triclinic CoFe$_{3}$O$_{6}$ [P$\bar{1}$, No. 2] was studied in HSE, where its formation energy from the elements equals -1.61 eV/atom. orthorhombic lithium disilicate [Ccc2, No. 37] was studied in G0W0 with the Bethe-Salpeter equation (from r2SCAN) (remark: estimated for the indirect exciton, with the direct one at 7.91 eV), where its computed optical band gap (G0W0-BSE) equals 7.79 eV. Within r²SCAN, tetragonal LiCuCrO$_{4}$ [I$\bar{4}$, No. 82] is found to have a ρ of 3.56 g/cc and an energy of cohesion of 4.61 eV/atom. Within r²SCAN, orthorhombic WMo$_{2}$B$_{2}$ [Cmmm, No. 65] is found to have a total magnetic moment per atom of 0.00 Bohr magnetons per atom. tetragonal EuRhAs [I4$_{1}$md, No. 109] was studied in r²SCAN, where its total magnetic moment per atom equals 0.00 Bohr magnetons per atom. Within r2SCAN+U, orthorhombic NaMn$_{2}$O$_{4}$ [Imma, No. 74] is found to have a ρ of 4.18 g/cc. orthorhombic KAgCdS$_{2}$ [Cmme, No. 67] was studied in HSEsol, where its cell volume per atom equals 25.4 Å³ per atom. Within GGA-PBE, rhombohedral silver metavanadate [R32, No. 155] is found to have a ρ of 2.31 g/cc, a formation energy ΔE$_{cp}$ relative to the most competing phases of 24 meV per atom and an energy of cohesion of 5.13 eV/atom. In the lab, AgVO3 (orthorhombic) shows a density of 5200 kg/m³.